Calculated properties

- alpha-SrAl2O4: r²SCAN r.m.s. amplitude of vibration of strontium parallel to the a axis at 298 K 0.092 Å, root mean square displacement (RMSD) of Sr along the crystallographic b axis at 298 K 0.092 Å, 298 K rms displacement ⟨u_c²⟩^(1/2) of strontium atoms 0.089 Å, r.m.s. amplitude of vibration of aluminum parallel to the a axis at 298 K 0.070 Å, root mean square displacement (RMSD) of Al along the crystallographic b axis at 298 K 0.071 Å, 298 K rms displacement ⟨u_c²⟩^(1/2) of aluminum atoms 0.075 Å